HfPd12Al3 in P4/mmm | r²SCAN | formation energy from the elements -0.7 eV/atom
NaSnSb in P6$_3$mc | r2SCAN+rVV10 | EFG V$_{zz}$ (Na) -0.01 ×10²¹ V/m² | EFG V$_{zz}$ (Sn) -12.7 ×10²¹ V/m² | quadrupole asymmetry parameter for tin 0.00 | EFG V$_{zz}$ (Sb) -8.32 ×10²¹ V/m² | quadrupole asymmetry parameter for antimony 0.00 | magnitude of the Sb quadrupole coupling constant 109 MHz
ordered W$_{0.5}$Mo$_{0.5}$Si$_2$ in C2/m | r²SCAN | ⟨V$_{Bader}$⟩(W) 15.2 Å³ | ⟨V$_{Bader}$⟩(Mo) 14.3 Å³ | ⟨V$_{Bader}$⟩(Si) 12.7 Å³
Ruddlesden–Popper SrLa$_2$Fe$_2$O$_7$ in I4/mmm | r2SCAN+U | maximum local spin magnetic moment μ$_{spin}$ within a sphere 3.84 μ_B
TiVIr$_6$ in P4/mmm | r²SCAN | magnitude of the V quadrupole coupling constant 0.387 MHz | highest NQR transition frequency for V 0.083 MHz
Y$_3$AsSe$_6$ in Cmc2$_1$ | r2SCAN+rVV10 | ⟨V$_{Bader}$⟩(Y) 15.4 Å³ | ⟨V$_{Bader}$⟩(As) 20.8 Å³ | ⟨V$_{Bader}$⟩(Se) 32.2 Å³
Ti$_2$Fe$_2$Ir$_2$InGa in P$\bar{4}$m2 | r²SCAN | unscreened plasma frequency 2.82 eV | square root of the mean-square Fermi velocity 3.64 ×10⁵ m/s | ρ$_{0λ}$ product 24.3 ×10⁻¹⁶ Ω m² | smallest intraband plasma frequency 2.69 eV | Drude plasma energy (maximum over directions) 3.08 eV | ρ × λ (best axis) 20.7 ×10⁻¹⁶ Ω m²
Sc$_6$AsP$_2$Se$_3$ in C2/m | r²SCAN | elastic modulus c$_{44}$ 86.0 GPa | elastic modulus c$_{55}$ 56.4 GPa | elastic modulus c$_{66}$ 51.8 GPa | elastic modulus c$_{15}$ 15.2 GPa | elastic modulus c$_{25}$ -7.4 GPa | elastic modulus c$_{35}$ -5.7 GPa
CaSb in P$\bar{6}$2m | r2SCAN+rVV10 | ⟨V$_{Bader}$⟩(Ca) 15.7 Å³ | ⟨V$_{Bader}$⟩(Sb) 48.6 Å³
YNbRh$_2$Bi$_2$ in Pmn2$_1$ | r²SCAN | elastic modulus c$_{44}$ 49.9 GPa | elastic modulus c$_{55}$ 48.6 GPa | elastic modulus c$_{66}$ 51.0 GPa
Mg$_6$Rh$_2$Au in P$\bar{3}$m1 | r²SCAN | EFG V$_{zz}$ (Rh) -1.42 ×10²¹ V/m² | quadrupole asymmetry parameter for rhodium 0.00
Ca$_2$Co$_2$AlC in Immm | r²SCAN | electron occupation of the 3d subshell per cobalt atom 7.9 | cobalt 3d band centre (filled states only, Fermi level at zero) -1.91 eV | electron occupation of the 3p subshell per aluminum atom 2.7 | aluminum 3p band centre (filled states only, Fermi level at zero) -2.19 eV | electron occupation of the 2p subshell per carbon atom 3.7 | carbon 2p band centre (filled states only, Fermi level at zero) -3.06 eV